Computed values

r2SCAN-D4//ωB97X-D3(BJ) gives dissociative electron attachment to gas-phase CF3SF5 forming CF3⁻ and SF5 (parent molecule: trifluoromethylsulfur pentafluoride) (remark: not checked against measurements) a thermochemical threshold at 0 K of 0.95 eV.

r²SCAN predicts that the bound C–vacancy pair, with the vacancy on the Ir site, in IrSi (Pnma) (C adjacent to 3 Si and 1 Ir) has a net Bader charge of carbon of -2.12 e and a Bader atomic volume of carbon of 14.3 Å3.

r2SCAN on HSE06 geometries gives Au on Si's site in diamond cubic Si (Fd-3m) (charge +1, spin 1, about Cs symmetry, nucleus: Si with 4 Si at 2.35 to 2.36 Å, 5.91 Å from the atom with the most spin, mean of 3 alike) (remark: the ground state is unsure) a spin density integrated over the atom's Voronoi cell of 0.032 electrons.

HSE06 predicts that MoSi2-type Ti2Zn (I4/mmm) (r2SCAN structure) has a ρλ along the a axis at constant λ of 10.5 ×10⁻¹⁶ Ω m², a (ρ₀λ)_c, constant mean free path of 16.7 ×10⁻¹⁶ Ω m² and a resistivity × mean free path (constant MFP, based on direction-averaged conductivity) of 12.0 ×10⁻¹⁶ Ω m².

ωB97X-D3(BJ) (ωB97X-V for some structures) gives the gas-phase oxidative addition Ru(PhEt) + NH3 → RuH(PhEt)(NH2) (PhEt: ethylbenzene) a ΔS‡(298 K, 1 bar) relative to separated reactants on the singlet surface of -164.3 J/(mol K) and a ZPVE term in the enthalpy barrier for the singlet channel with respect to infinitely separated reactants of 0.1 kJ/mol.

transition-state theory on optB88-vdW//r2SCAN+rVV10 gives the reaction RuO4 → Ru* + O* + O* + O* + O* on bare Mo(110) (1.12 nm² cell, gas at 10 Pa) (remark: r2SCAN+rVV10 missed its lab check on sticking probabilities) an activation energy of the reaction from the adsorbed state, from the local Arrhenius slope at 250 °C of 2.56 eV, a log10[k(250 °C)/s⁻¹] for the adsorbed precursor state reacting of -10.7, a common logarithm of the rate coefficient for the reverse process (per second) at 250 °C of -56.6 and a log10 of the reaction probability at 250 °C of 0.0.

B2GP-PLYP-D3(BJ)//ωB97X-D3(BJ) predicts that the gas-phase dissociative electron attachment e⁻ + MoSCl → MoS⁻ + Cl (remark: not checked against measurements) has a thermochemical threshold at 0 K of 3.04 eV.

r2SCAN-D4//ωB97X-D3(BJ) gives the gas-phase dissociative ionization e⁻ + MoCl(NCMe) → MoCl + MeCN⁺ + 2 e⁻ (NCMe: acetonitrile) (remark: not checked against measurements; a ground state's spin is unsure) a thermochemical threshold at 0 K of 13.20 eV.

ωB97M(2)//PBE0-D3(BJ) gives the gas-phase reaction FeI → Fe + I (remark: a ground state's spin is unsure) a bond dissociation enthalpy at 298 K of 227.8 kJ/mol.

B2GP-PLYP-D3(BJ)//ωB97X-D3(BJ) predicts that the gas-phase dissociative electron attachment e⁻ + AlCl3(SMe2) → AlCl3⁻ + Me2S (remark: not checked against measurements) has a thermochemical threshold at 0 K of -0.01 eV.

r2SCAN+rVV10 gives a single Ru adatom at a B step (with a triangular microfacet) of Ru(0001), with Mn in every third edge site (remark: this method missed its lab check on barriers; the program warned about an electronic state; functionals disagree on its spin; the added element's arrangement is assumed) a diffusion barrier for hops on the terrace above the step of 0.591 eV, an E_d for hopping along the lower side of the step edge of 0.917 eV, an E_hop for descent over the step (from the upper edge) of 0.798 eV, an Ehrlich–Schwoebel barrier for hopping (step-descent saddle energy minus terrace saddle energy) of 0.404 eV, an energy barrier for an adatom at the upper step edge to descend by exchange with a step-edge atom of 0.220 eV and an excess energy of the exchange-descent transition state over the terrace-diffusion transition state of -0.175 eV.

r²SCAN predicts that ferroelectric Pca21-phase ZrO2 with uncompensated V_O (1.56% of O sites) (0% biaxially strained single-domain (111) film, Zr32O63 cell, axes 1 and 3 along the long axis and the fluorite-referenced polarization, respectively) (remark: not checked against measurements) has an elastic stiffness constant C44 of 86 GPa, an elastic stiffness constant C55 of 84 GPa and an elastic stiffness constant C66 of 122 GPa.